Computed values

[r2SCAN+rVV10] (2×1)-O/Mo(110) with 1/2 ML of O at 3-fold sites, MoF6 adsorbed, 1.12 nm² surface unit cell (remark: includes a rearrangement of the surface): d_min(F_molecule–Mo_surface) = 2.12 angstrom, maximum fractional increase in the molecule's Mo-F bond length upon adsorption = 18 %, net QTAIM (Bader) charge of the adsorbed species = -1.28 e